Simulation summary

Calculations on ZrZnGa [Pnma] with r2SCAN meta-GGA yield a NN Zn–Ga separation of 2.45 Å and a NN Zr–Ga separation of 2.89 Å.
With r2SCAN+rVV10, we obtain for Rb2Ce2MgS6 [#12] an electric field gradient Vzz at Rb of -5.99 ×10²¹ V/m², an asymmetry parameter of the electric field gradient at Rb of 0.07, an unsigned quadrupole coupling constant (QCC) of Rb of 19.3 MHz, a highest ν_NQR(Rb) of 9.68 MHz, an electric field gradient Vzz at Ce of 8.75 ×10²¹ V/m² and an asymmetry parameter of the electric field gradient at Ce of 0.06.
Calculations on SrCo2O4 [#59] with r2SCAN+U yield an electron effective mass m* of 1.30 m₀.
Calculations on ScPd2Zn [#225] with r2SCAN meta-GGA yield an E_f of -0.80 eV atom⁻¹.
With r2SCAN+rVV10, we obtain for Ba2CeZnSe5 [Cmc21] a hull distance of 8 meV/atom, an atomization energy per atom of 4.55 eV atom⁻¹ and a theoretical density of 5.55 g/cm³.
With r2SCAN meta-GGA, we obtain for MnRu3 [#44] an E_f of -0.03 eV atom⁻¹.
With r2SCAN + SOC, we obtain for Nb3Fe5Co3Al [#156] a magnetic anisotropy constant K of -1.27 MJ/m³, an anisotropy energy E_ani of -0.16 meV per magnetic atom and a magnetization due to electron spin of 1.03 T.
Calculations on Ba2SrIn2 [#12] with r2SCAN meta-GGA yield a σ_abs/V for a small spherical nanoparticle in water at λ = 400–700 nm of 25 μm²/μm³ and a σ_abs/V for a small spherical nanoparticle in water at λ = 700–1350 nm of 7.0 μm²/μm³.
With r2SCAN meta-GGA, we obtain for KTi6S8 [#147] a hyperbolic bandwidth of 0.00 eV and an average imaginary part of the interband relative permittivity (800–2500 nm) of 27.
Calculations on Cs2PdPo2 [Immm] with r2SCAN shifted to the HSE06 gap + SOC yield a RI at 589 nm (along a) of 2.90, a refractive index n along [010] at λ = 589 nm of 2.83 and a refractive index along the c axis at 589 nm of 2.34.
Calculations on KAuS5 [Ibam] with r2SCAN shifted to the HSE06 gap yield a calculated offset of the absorption onset above the band gap of 0.15 eV, a direct absorption onset at α = 10 μm⁻¹ of 3.16 eV, an α at 589 nm (direct transitions only) of 0.00 per μm and an ideal solar cell efficiency η (thickness L = 0.5 μm, direct absorption) of 7.2 %.
Calculations on C12H8CoN2O6 [#15] with r2SCAN+rVV10 yield an electric field gradient Vzz at N of 4.42 ×10²¹ V/m², an asymmetry parameter of the electric field gradient at N of 0.30, an unsigned quadrupole coupling constant (QCC) of N of 2.18 MHz, a highest ν_NQR(N) of 1.80 MHz, an electric field gradient Vzz at Co of -10.5 ×10²¹ V/m² and an asymmetry parameter of the electric field gradient at Co of 0.31.
With r2SCAN meta-GGA, we obtain for Pt5Cu6Ag [Cmmm] an average imaginary part of the interband relative permittivity (800–2500 nm) of 34.
With r2SCAN meta-GGA, we obtain for V2CoNi5 [Pbam] a NN V–Co separation of 2.45 Å and a NN Ni–Ni separation of 2.48 Å.
With r2SCAN+U, we obtain for V3(PO4)4 [P21/c] a hole effective mass along [010] of 3.8 m₀ and a mh at 26° to the (100) plane normal of 13 m₀.
Calculations on La5Pd5Zn2 [C2/m] with r2SCAN meta-GGA yield a reflectivity for light of wavelength 450 nm of 43 %, a reflectivity for light of wavelength 550 nm of 48 %, a reflectivity for light of wavelength 633 nm of 55 % and a reflectivity for light of wavelength 650 nm of 56 %.